Compound; Symmetry; Case; Theory; Remark; Result; experiment
A15 trivanadium silicide; No. 223; -; DFT-PBE; -; "cell length a 4.702 angstrom; density 5.778 g/cm3; mean nearest-neighbour distance 2.421 angstrom; smallest first-neighbour distance of vanadium 2.351 angstrom; maximum first-shell bond length around vanadium 2.880 angstrom"; a = 4.725 Å (cubic), density 5.67 g/cm³ (A15, fast-neutron irradiated, hydrostatic weighing)
NiAs-type CuSn; No. 194; uniaxially strained by -1.5% along [0001]; PET-OMat-S (machine-learned potential); without LO-TO splitting; highest optical phonon frequency at Γ 223 1/cm; -
CsCl-type AlPd; -; biaxial ε∥ = +0.5%, (110) plane; DFT-PBEsol; -; "mean density of states in a window of roughly ±0.2 eV centred on EF 0.312 states/eV per atom; average vF 10.63 10⁵ m/s; strain energy 0.594 meV/atom; mean in-plane stress (negative in compression) 1.319 GPa"; -
1T-hafnium disulfide; No. 164; biaxial ε∥ = -3%, (0001) plane; PBE+D3(BJ); -; calculated minimum vertical band gap 1.523 eV; -
orthorhombic Al₂NiLa; No. 65; biaxial ε∥ = -0.75%, (001) plane; SevenNet-l3i5 (machine-learned potential); -; mean atomic volume 20.2 Å3/atom; -
monoclinic VZr₆HfN₈; No. 10; -; DFT-PBEsol; -; formation energy -1.85 eV/atom; -
trigonal GeSi₅; No. 156; -; DFT-PBEsol; -; "elastic tensor component C33 186.7 GPa; elastic tensor component C44 54.59 GPa; ν (Hill average) 0.225; empirically estimated Vickers hardness 9.122 GPa; vL (polycrystal) 7.685 km s⁻¹; vt (polycrystal) 4.577 km s⁻¹"; -
monoclinic Nb₂ScLaO₈; No. 5; -; DFT-PBE; doubtful: it includes the strain energy of another functional's geometry; formation energy -3.00 eV/atom; -
CdHgBe2S4; P3m1; -0.75% uniaxial strain along [0001]; DFT-PBEsol; doubtful; ε∞ (isotropic average) 6.780; -
rhombohedral Al₂ScBiO₆; No. 146; -; DFT-PBE; -; electron effective mass m* 0.58 m_e; -
trigonal SnZrSe₄; No. 164; biaxial ε∥ = +1%, (0001) plane; PBE+D3(BJ); -; mean atomic volume 25.2 Å3/atom; -
trigonal ScBP₂; No. 164; +1.5% [0001] uniaxial strain, lateral dimensions fixed; DFT (r2SCAN); -; mean density of states in a window of roughly ±0.2 eV centred on EF 0.445 states/eV per atom; -
orthorhombic VHfSi₄; No. 38; -; DFT-PBE; -; mean atomic volume 14.8 Å3/atom; -
GeSi3; P-4m2; +2.4% biaxial strain in the (100) plane; DFT-PBE; -; mean atomic volume 22.1 Å3/atom; -
hexagonal Ga₂TeSe; No. 187; uniaxially strained by -1% along [11̄00]; PBE+D3(BJ); -; "strain energy 0.620 meV/atom; stress along the uniaxial loading direction (positive for tension) -0.737 GPa"; -
trigonal ReSnS₂Se₂; No. 156; biaxial ε∥ = -3%, (0001) plane; r²SCAN+D3(BJ); -; "cell length a 3.384 angstrom; unit-cell parameter c 24.95 angstrom; density 7.072 g/cm3; mean nearest-neighbour distance 2.526 angstrom; smallest first-neighbour distance of sulfur 2.395 angstrom; maximum first-shell bond length around sulfur 2.539 angstrom"; -